Calculated properties

3-atom Sn cluster on clean beta-phase Si3N4(0001), most stable configuration found, no reaction with the surface by rev-vdW-DF2 (remark: the same calculation in r2SCAN+rVV10 missed its lab check; the program warned about an electronic state; a cluster changed between flat and heaped in this method; the surface is metastable, as it has a lower form) -> E_bind per atom, free-atom reference (positive = stable) 4.35 eV
supported Mn_3 cluster on bare InP(110), most stable configuration found, no reaction with the surface by rev-vdW-DF2 (remark: the same calculation in r2SCAN+rVV10 missed its lab check; an atom lies within the surface; includes a change of depth between the clusters; the intact adatom is only metastable; rests on an intact structure that is metastable against reacting with the surface; the flat form isn't level) -> energy required to detach a single atom from the cluster onto the bare surface as an isolated adatom 0.99 eV
monoclinic HfO2, interstitial W (W_i), M_tot = 0 μ_B at q = +4, M_tot = 1 μ_B at q = +3 by DFT-r2SCAN (remark: the spin is unsure; a lower electronic state was found; such values missed their lab check) -> E_rel (q = +4, from the q = +3 geometry) 0.93 eV, S (q = +4, from the q = +3 geometry) 24, effective vibrational energy ħΩ of the charge +4 state along the +4/+3 configuration coordinate 31 meV, E_rel (q = +3, from the q = +4 geometry) 0.93 eV, S (q = +3, from the q = +4 geometry) 25, effective vibrational energy ħΩ of the charge +3 state along the +4/+3 configuration coordinate 30 meV
single Si vacancy in the near-interface region of Si3N4 on (001)-oriented Si, 2.5 Å into the Si from interface 1, at a site bonded to 4 Si by HISS (remark: one site in one model; shallow levels aren't counted; includes a wider rearrangement of the stack; the carrier is trapped on other atoms nearby; its rebonding leaves an atom further out short of a bond) -> charge state of lowest formation energy with EF at the silicon valence band edge 1 e, thermodynamically stable charge state for EF at the Si CBM -2 e
CH2OH adsorbed on Ir(211) precovered with 1.6 acac per nm², 1.82 nm² cell, acac: acetylacetonate by r2SCAN+rVV10//rev-vdW-DF2 (remark: the same calculation in rev-vdW-DF2 missed its lab check on clean surfaces; an adsorbed state may be short-lived; the layer has a lower arrangement that the search missed; the search may have missed a lower arrangement of the layer; the clean surface's cell may differ in width) -> adsorption energy penalty vs. the clean surface (positive = weaker binding) 0.05 eV
amorphous indium gallium oxide with an atomic In:Ga ratio of 3:1, 18 Ga atoms, quenched, defect-free, sample ID 5 by r2SCAN with semicore states (remark: such values missed their lab check; a learned potential made the glass) -> overall mean magnitude of the ⁷¹Ga NMR quadrupolar coupling C_Q 15.7 MHz, magnitude of the ⁷¹Ga quadrupole coupling constant C_Q averaged over the 9 atoms with 4 O nearest neighbors 17.9 MHz, magnitude of the ⁷¹Ga quadrupole coupling constant C_Q averaged over the 7 atoms with 5 O nearest neighbors 13.9 MHz
polar orthorhombic (Pca21) HfO2 with Lu on 6.25% of the cation sites and compensating vacancies on 1.56% of the O sites, film orientation (001), biaxial strain +2%, alloy model: one Hf30Lu2O63 SQS, domain state: single, tensor axes: 1 = long axis, 3 = P direction from the fluorite reference by DFT-PBEsol (remark: not checked against measurements) -> piezoelectric modulus d33,f of a laterally clamped film along the surface normal -5.32 pm/V
corundum (Al2O3), Mg–Cu complex (Mg_Al–Cu_i), charge +1, spin 1/2, about C1 symmetry, nucleus: Al with 6 O at 1.82 to 1.98 Å and 1 Cu at 2.26 Å, 2.26 Å from the atom with the most spin by DFT-HSE06 (remark: the isotropic part lacks core polarization) -> a_iso(²⁷Al) -5.38 MHz, ²⁷Al anisotropic hyperfine constant b (A∥ = a + 2b) 0.92 MHz
Ge(001)-2×1 with adsorbed H on all spectator sites, band of the symmetric Ge-H stretch of GeH3 bonded to Ge (2 modes per cell) at the reacting site after the step Ge2H6(g) → GeH3* + GeH3* (at the two atoms of one dimer (bare Ge and bare Ge)), A_cell = 2.6 nm² by rev-vdW-DF2 (remark: the product may have lower forms) -> intensity-weighted ⟨ν̃_harm⟩ 2036 1/cm
wurtzite ZnO [P63mc], Te on O's site, net spin 0 μB at charge +4 and 1 μB at charge +3, in a metastable form at charge +3 by DFT-r2SCAN (remark: the same atoms are lower as another defect; one charge is never the lowest (negative U); an unsure charge correction; one vibration describes it poorly; one charge would lose its carrier to a band; such barriers missed their lab check, and real ones can be far lower) -> classical barrier for hole capture at charge state +3 (configuration-coordinate diagram) 0.79 eV
Ti [#194], Fe_i diffusion by PBEsol on r2SCAN geometries (remark: not checked against measurements) -> transition-state solution energy of Fe, highest saddle, vs. elemental bulk Fe 1.10 eV
4H-SiC [P63mc], Sc on Si's site next to interstitial C, in its lowest form at each charge by DD-r2SCAN (remark: not checked against measurements) -> relaxation volume at charge +1, Fermi level at the top of the valence band 19.4 Å3, charge-state +1 relaxation volume, Fermi level pinned to the conduction band edge 19.9 Å3, formation energy shift per percent of tensile biaxial (001) strain, q = +1, at EF = EV -792 meV/%, lowest slope of formation energy vs. tensile strain among defect orientations, uniaxial stress along [100], charge +1, Fermi level at the valence band maximum -354 meV/%, maximum strain derivative of the defect formation energy over orientations, uniaxial tension along [100], charge state +1, Fermi level at the VBM -239 meV/%